Li₃TaSSe₃ in R3m | r2SCAN0 | computed band gap: 4.59 eV